Hf₂Ir in Fd3̄m, substitutional Ti impurity at the Hf site (6-fold site), 1/16 substitution / HSE06 hybrid DFT / near-Fermi-level density of states (DOS, window half-width ≈ 0.4 eV) 0.634 states/eV per atom
CuZnCr₄S₈ in F222 / HSE06 hybrid DFT / near-Fermi-level density of states (DOS, window half-width ≈ 0.4 eV) 0.225 states/eV per atom / spin polarization near E_F 68.93 % / largest atomic spin magnetic moment 2.899 Bohr magnetons